Computed values

Formula; Space group; Functional; Magnetic moment [μB per atom]
Ba2Zn2(AsO4)2(TeO3); P2_1/c, #14; r²SCAN; 0.0
Sc5CN4; I4/m; r2SCAN+rVV10; 0.0
Ti5Sb3; P6_3/mcm, #193; r2SCAN+rVV10; 0.2
Rb2Ba3I8; C2/m, #12; r2SCAN+rVV10; 0.0
La10MgTi7O30; P3, #143; r2SCAN+rVV10; 0.0
Fe4Co; C2/m; r²SCAN; 2.5
ZnAl2GeN4; Pmn2_1, #31; r²SCAN; 0.0
D022-TiGa3; -; r²SCAN; 0.0